Computed values

We ran r2SCAN+U on FeNiO₃ (R3, #146) and found that its average on-site IFC (Ni) is 198 N/m, its average on-site IFC (Fe) is 339 N/m and its average on-site IFC (O) is 196 N/m.
We ran r²SCAN on NbO₂ (C2/m, #12) and found that its average on-site IFC (Nb) is 451 N/m and its average on-site IFC (O) is 206 N/m.
We ran r2SCAN+U on Co₂Na₄O₅Rb₂ (P4₂/mnm, #136) and found that its average on-site IFC (Rb) is 43 N/m, its average on-site IFC (Na) is 57 N/m, its average on-site IFC (Co) is 236 N/m and its average on-site IFC (O) is 142 N/m.
When Sr3AsP (P21/c) is calculated with r2SCAN+rVV10, the average on-site IFC (Sr) is 69 N/m, the average on-site IFC (As) is 72 N/m and the average on-site IFC (P) is 81 N/m.
We ran r2SCAN+U on BaF₆V (P1̄, #2) and found that its average on-site IFC (Ba) is 81 N/m, its average on-site IFC (V) is 552 N/m and its average on-site IFC (F) is 122 N/m.
When F₆MgRh (P312, #149) is calculated with r²SCAN, the average on-site IFC (Mg) is 152 N/m, the average on-site IFC (Rh) is 751 N/m and the average on-site IFC (F) is 140 N/m.
We ran r2SCAN+rVV10 on PtS2 (R-3m) and found that its average on-site IFC (Pt) is 357 N/m and its average on-site IFC (S) is 178 N/m.
When ScGa2 (Imma) is calculated with r²SCAN, the average on-site IFC (Sc) is 98 N/m and the average on-site IFC (Ga) is 108 N/m.